α-cristobalite SiO₂(101) surface with 4.9 single silanol groups per nm², band of the antisymmetric deformation of CH3 bonded to Si (6 modes per cell) at the reacting site before the step O-SiMe3* + SiH2Cl2 → O-SiH2Cl* + SiMe3Cl (earlier: SiMe3(NMe2) binds at O-H and loses NMe2 as HNMe2), supercell cross-section 1.6 nm² by rev-vdW-DF2 (remark: not checked against measurements) -> IR intensity per cell from the dynamic dipole normal to the surface 8.1 km/mol